Q: What does r2SCAN+U give for a (01-11) slab of copper gallium chromium oxide Cu₂GaCrO₄ (space group P-3m1) (outermost layer a half layer of Cr, subsurface O, from the bulk band edges)?
A: The CBM depth below vacuum is 2.62 eV.

Task: estimate the r2SCAN meta-GGA result for a (21-34) slab of hafnium niobium oxide HfNb₃O₆ (space group R-3) (outermost layer HfNb₃O₆, subsurface HfNb₃O₆, from the bulk band edges).
Answer: CBM depth below vacuum 2.83 eV

Task: estimate the r2SCAN+rVV10 result for the (10-1) surface of BiSnBS4 (space group P21) (ending in SnS over 2 S, from the bulk band edges).
Answer: CBM depth below vacuum 3.65 eV

Q: What does r2SCAN meta-GGA give for the MgGe₂O₅(001) surface (space group P-1) (outermost layer a half layer of GeO₂, subsurface O, from the bulk band edges)?
A: The CBM depth below vacuum is 4.07 eV.

Q: What does HSE06 hybrid DFT give for the (100) surface of Cd4Te3S (space group Pmm2) (ending in Cd2TeS over Cd2Te2, from the bulk band edges)?
A: The CBM depth below vacuum is 4.31 eV.

Task: estimate the r2SCAN+U result for a (010) slab of strontium manganese oxide Sr₂Mn₂O₅ (space group Pbam) (outermost layer O, subsurface Sr, from the bulk band edges).
Answer: CBM depth below vacuum 3.35 eV

Task: estimate the HSE06 hybrid DFT result for the (110) surface of Cd3BeTe4 (space group P-43m) (ending in CdBeTe2 over Te, from the bulk band edges).
Answer: CBM depth below vacuum 3.72 eV

Q: What does HSE06 hybrid DFT give for a (110) slab of hafnium titanium platinum antimonide HfTi₂Pt₄Sb₄ (space group I-42m) (outermost layer Pt, subsurface Ti₂Sb₂, from the bulk band edges)?
A: The CBM depth below vacuum is 3.30 eV.

Q: What does HSE06 hybrid DFT give for a (111) slab of scandium titanium oxide Sc₂Ti₂O₇ (space group C2/m) (outermost layer O, subsurface O and Sc, from the bulk band edges)?
A: The CBM depth below vacuum is 2.37 eV.

Task: estimate the HSE06 hybrid DFT result for a (011) slab of farringtonite (magnesium phosphate) (outermost layer O, subsurface Mg, O, P and O, from the bulk band edges).
Answer: CBM depth below vacuum 2.02 eV

Task: estimate the HSE06 hybrid DFT result for the Be₂SnGeP₄(101) surface (space group I-4) (outermost layer P, subsurface Be, from the bulk band edges).
Answer: CBM depth below vacuum 3.86 eV

Task: estimate the r2SCAN meta-GGA result for a (01-12) slab of zirconium ruthenium antimonide Zr₂Ru₃Sb₂ (space group R3m) (outermost layer 2 Sb, subsurface 2 Ru, from the bulk band edges).
Answer: CBM depth below vacuum 3.91 eV

Q: What does r2SCAN meta-GGA give for a (001) slab of BaCaSn intermetallic (space group Pnma) (outermost layer Ba, subsurface Sn, from the bulk band edges)?
A: The CBM depth below vacuum is 1.89 eV.

Q: What does HSE06 hybrid DFT give for the antiperovskite Sr₃BiN(100) surface (outermost layer a half layer of Sr₂N, subsurface SrBi, from the bulk band edges)?
A: The CBM depth below vacuum is 1.25 eV.

Task: estimate the r2SCAN+rVV10 result for the (0001) surface of Cs6K3AlSb4 (space group P63/mmc) (ending in half a plane of Cs over K3AlSb3, from the bulk band edges).
Answer: CBM depth below vacuum 1.03 eV

Task: estimate the r2SCAN+rVV10 result for the (10-11) surface of CdI2-type MgI2 (space group P-3m1) (ending in I over Mg, from the bulk band edges).
Answer: CBM depth below vacuum 3.04 eV

Q: What does HSE06 hybrid DFT give for the (103) surface of Cu2MgSiSe4 (space group I-42m) (ending in Cu over Se, from the bulk band edges)?
A: The CBM depth below vacuum is 3.77 eV.

Task: estimate the HSE06 hybrid DFT result for a (01-12) slab of MgCN₂ (magnesium cyanamide) (space group R-3m) (outermost layer N, subsurface MgC, from the bulk band edges).
Answer: CBM depth below vacuum 1.06 eV

Task: estimate the HSE06 hybrid DFT result for the (20-1) surface of Ba2BiSbO6 (space group C2/m) (ending in half a plane of Bi over BaO2, from the bulk band edges).
Answer: CBM depth below vacuum 0.99 eV

Q: What does r2SCAN meta-GGA give for a (21-31) slab of yttrium zirconium oxide Y₃ZrO₆ (space group R-3) (outermost layer O, subsurface Zr, from the bulk band edges)?
A: The CBM depth below vacuum is 2.58 eV.

Task: estimate the r2SCAN meta-GGA result for a (010) slab of BiMgO(AsO₄) (space group P-1) (outermost layer O, subsurface As, from the bulk band edges).
Answer: CBM depth below vacuum 3.98 eV

Q: What does r2SCAN meta-GGA give for a (001) slab of calcium gallium oxide Ca₃Ga₂O₆ (space group I4/mmm) (outermost layer O, subsurface Ca, from the bulk band edges)?
A: The CBM depth below vacuum is 2.63 eV.

Q: What does r2SCAN meta-GGA give for a (211) slab of La₂Zr₂O₇ (lanthanum zirconate) (space group Fd-3m) (outermost layer a half layer of LaZr, subsurface 2 O, from the bulk band edges)?
A: The CBM depth below vacuum is 1.11 eV.

Task: estimate the r2SCAN meta-GGA result for a (100) slab of barium aluminum oxide BaAl₄O₇ (space group Pmn2₁) (outermost layer BaO, subsurface Al, from the bulk band edges).
Answer: CBM depth below vacuum 0.77 eV